First-principles data

When 1L AgAlP₂Se₆ (CuInP₂S₆ prototype) (P up, relaxed from a polar starting geometry) is calculated with DFT (r2SCAN) (remark: not checked against measurements; it has no polar well), the lattice parameter a is 6.373 angstrom, the thickness d (outermost atomic plane to outermost atomic plane) is 3.40 angstrom and the electrostatic potential difference (top vacuum minus bottom vacuum) is 0.001 V. We ran optB86b-vdW on the SnSSe/SnSe₂ heterobilayer (SnSSe on top, ordered S-Sn-Se from the bottom) under interlayer sliding from AbC AcB to AbC BaC stacking (site letters run upward, cations lowercase and anions uppercase, layers constrained to equal in-plane lattice constants) (remark: not checked against measurements) and found that its lattice parameter a is 3.789 angstrom, its change in the electrostatic potential offset (upper vacuum plateau minus lower) is -80.4 mV and its reversible 2D polarisation P_⊥ (half the absolute change in perpendicular dipole moment per unit area) is 0.356 pC/m. When a bilayer of BiTeCl (Cl-Bi-Te from the bottom) on BiTeCl (Te-Bi-Cl from the bottom) sliding from AbC AbC to AbC BcA stacking (atomic planes listed from the bottom, A/B/C for anions and a/b/c for cations) is calculated with DFT (LDA) (remark: not checked against measurements), the in-plane lattice parameter a constrained to the monolayer value is 4.183 angstrom, the E_b for sliding from AbC BcA stacking is 31.81 meV per unit cell, the sliding barrier per area (out of AbC BcA stacking) is 2.099 meV/Å², the sliding energy barrier from AbC AbC stacking is 16.91 meV per unit cell and the peak interlayer shear stress (out of AbC BcA stacking) is 427 MPa. When a bilayer of GaSe-type Ga2SeTe (Se-Ga-Ga-Te from the bottom) sliding from AbbA BaaB to AbbA CbbC stacking (sites lettered from the bottom, anions in capitals) is calculated with optB86b-vdW (remark: not checked against measurements), the in-plane lattice parameter a constrained to the monolayer value is 3.935 angstrom, the change in the electrostatic potential offset (upper vacuum plateau minus lower) is -28.6 mV and the reversible 2D polarisation P_⊥ (half the absolute change in perpendicular dipole moment per unit area) is 0.127 pC/m. When 4L GaS (AbbA BccB CaaC AccA stacking) (atomic planes listed from the bottom, A/B/C for anions and a/b/c for cations) is calculated with optB86b-vdW (remark: not checked against measurements), the in-plane lattice parameter a constrained to the monolayer value is 3.592 angstrom, the potential step (top vacuum minus bottom vacuum) is -30.8 mV and the P_2D (out of plane, positive upward) is -0.273 pC/m. When a bilayer of BiTeBr (Te-Bi-Br from the bottom) on BiTeBr (Br-Bi-Te from the bottom) sliding from AcB CaB to AcB AbC stacking (sites lettered from the bottom, anions in capitals) is calculated with r²SCAN+rVV10 (remark: not checked against measurements), the in-plane lattice parameter a constrained to the monolayer value is 4.276 angstrom, the lone-BiTeBr-layer potential step magnitude on this lattice is 0.798 V, the change in the electrostatic potential offset (upper vacuum plateau minus lower) is 66.0 mV, the reversible 2D polarisation P_⊥ (half the absolute change in perpendicular dipole moment per unit area) is 0.292 pC/m, the interlayer adhesion energy is 15.03 meV/Å² and the sliding energy barrier is 22.35 meV per unit cell. When a 5-layer stack of H-MoTe2 in AbA CaC AbA BcB CaC stacking (atomic planes listed from the bottom, A/B/C for anions and a/b/c for cations) is calculated with optB86b-vdW (remark: not checked against measurements), the in-plane lattice parameter a constrained to the monolayer value is 3.518 angstrom, the potential step (top vacuum minus bottom vacuum) is -114.7 mV and the P_2D (out of plane, positive upward) is -1.016 pC/m. When a 6-layer stack of BN in Ab Bc Ca Bc Ca Ab stacking (sites lettered from the bottom, anions in capitals) is calculated with DFT (LDA) (remark: not checked against measurements), the in-plane lattice parameter a constrained to the monolayer value is 2.489 angstrom, the potential step (top vacuum minus bottom vacuum) is 446.1 mV and the P_2D (out of plane, positive upward) is 3.95 pC/m. We ran rev-vdW-DF2 on In₂S₃ bilayer (α-In₂Se₃ type) with the upper layer fourfold side up on the lower layer fourfold side down, sliding from AbBcA BaCcB to AbBcA CbAaC (P = 4 GPa along the layer normal, ABC notation starting at the bottom, uppercase for anion sites) (remark: not checked against measurements; a layer's own planes slip at some shifts, so it may keep its form only by symmetry) and found that its in-plane lattice parameter a constrained to the monolayer value is 3.891 angstrom, its change in the electrostatic potential offset (upper vacuum plateau minus lower) is -52.6 mV and its reversible 2D polarisation P_⊥ (half the absolute change in perpendicular dipole moment per unit area) is 0.233 pC/m. When a CuInP2S6-type monolayer of CuInP2Se6 (at +2% biaxial strain, relaxed from a polar start, dipole pointing up) is calculated with r²SCAN+rVV10 (remark: not checked against measurements), the lattice parameter a is 6.544 angstrom, the thickness d (outermost atomic plane to outermost atomic plane) is 3.48 angstrom, the P_2D (out of plane, positive upward) is 3.31 pC/m, the electrostatic potential difference (top vacuum minus bottom vacuum) is 0.374 V and the average in-plane 2D stress (tensile positive) is 1.54 N/m. We ran DFT (r2SCAN) on In₂SSe₂ monolayer, α-In₂Se₃ structure, sulfur-indium-selenium-indium-selenium from the bottom (relaxation started from the polar configuration with the tetrahedral metal site below the octahedral one) (remark: not checked against measurements; another form is lower than the polar one) and found that its lattice parameter a is 3.993 angstrom, its thickness d (outermost atomic plane to outermost atomic plane) is 6.63 angstrom, its signed height of the middle anion over the average metal z is 0.404 angstrom, its P_2D (out of plane, positive upward) is -11.15 pC/m and its electrostatic potential difference (top vacuum minus bottom vacuum) is -1.259 V. We ran DFT (r2SCAN) on an α-In2Se3-type monolayer of AlGaSe2Te (Se-Al-Te-Ga-Se from the bottom) (relaxed from a polar start, fourfold metal below and sixfold above) (remark: not checked against measurements; the polar form is unstable; another form is lower than the polar one) and found that its lattice parameter a is 3.871 angstrom, its thickness d (outermost atomic plane to outermost atomic plane) is 6.61 angstrom, its signed height of the middle anion over the average metal z is 0.361 angstrom, its P_2D (out of plane, positive upward) is -11.81 pC/m and its electrostatic potential difference (top vacuum minus bottom vacuum) is -1.334 V. When a 6-layer stack of WSe₂ in AbA BcB CaC AbA CaC BcB stacking (atomic planes listed from the bottom, A/B/C for anions and a/b/c for cations) is calculated with rev-vdW-DF2 (remark: not checked against measurements), the in-plane lattice parameter a constrained to the monolayer value is 3.299 angstrom, the potential step (top vacuum minus bottom vacuum) is -53.4 mV and the P_2D (out of plane, positive upward) is -0.473 pC/m. We ran optB86b-vdW on a bilayer of HfSSe (S-Hf-Se from the bottom) on SnS2 sliding from AbC AcB to AbC BaC stacking (sites lettered from the bottom, anions in capitals, strained to a common lattice) (remark: not checked against measurements) and found that its lattice parameter a is 3.669 angstrom, its change in the electrostatic potential offset (upper vacuum plateau minus lower) is -44.7 mV and its reversible 2D polarisation P_⊥ (half the absolute change in perpendicular dipole moment per unit area) is 0.198 pC/m. We ran rev-vdW-DF2 on a bilayer of H-WSTe (Te-W-S from the bottom) on H-WSTe (S-W-Te from the bottom) sliding from AbA BcB to AbA CaC stacking (sites lettered from the bottom, anions in capitals) (remark: not checked against measurements) and found that its in-plane lattice parameter a constrained to the monolayer value is 3.346 angstrom, its change in the electrostatic potential offset (upper vacuum plateau minus lower) is 38.2 mV, its reversible 2D polarisation P_⊥ (half the absolute change in perpendicular dipole moment per unit area) is 0.169 pC/m, its 2D elastic coefficient C11 for an individual layer is 120.4 N/m and its 2D elastic coefficient C12 for an individual layer is 20.3 N/m. We ran r²SCAN+rVV10 on PtSSe(S-Pt-Se)/PtS₂ on sliding AbC AbC → AbC BcA, PtSSe on top and its atoms listed from the bottom (site letters run upward, cations lowercase and anions uppercase, layers constrained to equal in-plane lattice constants) (remark: not checked against measurements) and found that its lattice parameter a is 3.565 angstrom, its ε_biax(PtS₂ layer) is 1.06 %, its biaxial lattice strain of the PtSSe layer (S-Pt-Se upward from the bottom) is -1.16 %, its lone-PtSSe-layer potential step magnitude on this lattice is 0.736 V, its change in the electrostatic potential offset (upper vacuum plateau minus lower) is 14.7 mV and its reversible 2D polarisation P_⊥ (half the absolute change in perpendicular dipole moment per unit area) is 0.065 pC/m. When a parallel bilayer of GaSe-type AlSe on PtSe2 sliding from AbC AbbA to AbC BccB stacking (site letters run upward, cations lowercase and anions uppercase, layers constrained to equal in-plane lattice constants) is calculated with r²SCAN+rVV10 (remark: not checked against measurements), the lattice parameter a is 3.714 angstrom, the ε_biax(PtSe₂ layer) is 0.73 %, the biaxial strain of the GaSe-type AlSe layer is -0.73 %, the change in the electrostatic potential offset (upper vacuum plateau minus lower) is -90.7 mV, the reversible 2D polarisation P_⊥ (half the absolute change in perpendicular dipole moment per unit area) is 0.402 pC/m and the interlayer binding energy (in AbC BccB stacking) is 15.98 meV/Å². We ran DFT (r2SCAN) on a 2D In₂Te₃ monolayer of the α-In₂Se₃ structure type (relaxation started from the polar configuration with the tetrahedral metal site below the octahedral one) (remark: not checked against measurements) and found that its lattice parameter a is 4.356 angstrom, its thickness d (outermost atomic plane to outermost atomic plane) is 7.33 angstrom, its signed height of the middle anion over the average metal z is 0.462 angstrom, its P_2D (out of plane, positive upward) is -8.75 pC/m and its electrostatic potential difference (top vacuum minus bottom vacuum) is -0.988 V. We ran DFT (LDA) on a bilayer of GaSe-type In2SSe (S-In-In-Se from the bottom) on GaSe-type In2SSe (Se-In-In-S from the bottom) sliding from AbbA BaaB to AbbA CbbC stacking (atomic planes listed from the bottom, A/B/C for anions and a/b/c for cations) (remark: not checked against measurements) and found that its in-plane lattice parameter a constrained to the monolayer value is 3.877 angstrom, its interlayer sliding barrier from the AbbA CbbC stacking is 25.71 meV per unit cell, its sliding barrier per area (out of AbbA CbbC stacking) is 1.975 meV/Å², its sliding barrier out of AbbA BaaB stacking is 21.71 meV per unit cell and its peak interlayer shear stress (out of AbbA CbbC stacking) is 486 MPa. When Al₂Se₃ bilayer (α-In₂Se₃ type) with the upper layer fourfold side up on the lower layer fourfold side down, sliding from AbBcA BaCcB to AbBcA CbAaC (atomic planes listed from the bottom, A/B/C for anions and a/b/c for cations) is calculated with r²SCAN+rVV10 (remark: not checked against measurements), the in-plane lattice parameter a constrained to the monolayer value is 3.748 angstrom, the unsigned potential step across a free-standing α-In₂Se₃-type Al₂Se₃ layer on this lattice is 1.949 V, the change in the electrostatic potential offset (upper vacuum plateau minus lower) is -33.1 mV, the reversible 2D polarisation P_⊥ (half the absolute change in perpendicular dipole moment per unit area) is 0.147 pC/m, the interlayer adhesion energy is 15.60 meV/Å² and the maximum interlayer shear stress is 262 MPa. When an α-In₂Se₃-type monolayer of Ga₂S₂Se (S-Ga-Se-Ga-S from the bottom) (relaxation started from the polar configuration with the tetrahedral metal site below the octahedral one) is calculated with r²SCAN+rVV10, the lattice parameter a is 3.642 angstrom. We ran r²SCAN+rVV10 on α-In₂Se₃-prototype monolayer AlInSeTe₂ (top to bottom Te-In-Se-Al-Te) (relaxation started from the polar configuration with the tetrahedral metal site below the octahedral one) and found that its lattice parameter a is 4.164 angstrom. When a bilayer of HfSSe (S-Hf-Se from the bottom) on GaSe sliding from AbbA BaC to AbbA CbA stacking (site letters run upward, cations lowercase and anions uppercase, layers constrained to equal in-plane lattice constants) is calculated with DFT (LDA) (remark: not checked against measurements), the lattice parameter a is 3.663 angstrom, the change in the electrostatic potential offset (upper vacuum plateau minus lower) is 26.0 mV, the reversible 2D polarisation P_⊥ (half the absolute change in perpendicular dipole moment per unit area) is 0.115 pC/m, the barrier to slide out of AbbA CbA stacking is 23.23 meV per unit cell, the sliding barrier per area (out of AbbA CbA stacking) is 1.999 meV/Å² and the barrier for layer sliding away from the AbbA BaC registry is 5.79 meV per unit cell. When a bilayer of PtSSe (S-Pt-Se from the bottom) sliding from AbC AbC to AbC BcA stacking (atomic planes listed from the bottom, A/B/C for anions and a/b/c for cations) is calculated with DFT (LDA) (remark: not checked against measurements), the in-plane lattice parameter a constrained to the monolayer value is 3.596 angstrom, the change in the electrostatic potential offset (upper vacuum plateau minus lower) is 123.0 mV, the reversible 2D polarisation P_⊥ (half the absolute change in perpendicular dipole moment per unit area) is 0.544 pC/m, the sliding energy barrier from AbC AbC stacking is 105.52 meV per unit cell, the sliding barrier per unit area out of AbC AbC stacking is 9.421 meV/Å² and the E_b for sliding from AbC BcA stacking is 5.21 meV per unit cell. When AbbA BccB → AbbA CaaC sliding of GaSe-type Ga₂SSe (Se-Ga-Ga-S from the bottom) on GaSe-type Ga₂SSe (S-Ga-Ga-Se from the bottom) (atomic planes listed from the bottom, A/B/C for anions and a/b/c for cations) is calculated with optB86b-vdW (remark: not checked against measurements), the in-plane lattice parameter a constrained to the monolayer value is 3.684 angstrom, the change in the electrostatic potential offset (upper vacuum plateau minus lower) is 47.1 mV, the reversible 2D polarisation P_⊥ (half the absolute change in perpendicular dipole moment per unit area) is 0.209 pC/m, the 2D elastic coefficient C11 for an individual layer is 79.4 N/m and the 2D elastic coefficient C12 for an individual layer is 18.2 N/m.